Calculated properties

Within PBE+D3, Al substituting for Si in beta-Si3N4 (space group P63/m) (1 in 12) (remark: doubtful: it includes the strain energy of another functional's geometry) is found to have a substitutional energy of 1.17 eV. bcc gold(111) surface (film 8.6 angstroms in thickness) was studied in PET-OMAD-S (machine-learned potential), where its surface energy per unit area equals 1.17 J m-2. When Au (fcc, Fm-3m) is measured, the mean surface energy is 1.4 J/m² (solid surface tension). In_Mg (12-fold site) in La2Mg17 (space group P63/mmc, No. 194) (1/34 substitution) was studied in LAK, where its electronic DOS in a window of about ±0.4 eV centered on the Fermi energy equals 0.375 states/eV per atom. Within vdW-DF-cx, PtNi(11-20) surface (space group P-6m2, No. 187) (film 6.8 angstroms in thickness) (remark: doubtful: it includes the strain energy of another functional's geometry) is found to have a surface energy per unit area of 2.55 J m-2.